First-principles data

1. P4/mmm MnIr(112) on F-43m InSb(110): r2SCAN+rVV10 with HSE06 band edges (remark: this method failed a lab check: a barrier's change between two metals on one substrate) electron barrier height -0.23 eV, hole barrier height 0.32 eV
2. La2SiO5(100)–Rh(111) interface: r2SCAN+rVV10 with HSE06 band edges electron barrier height 3.11 eV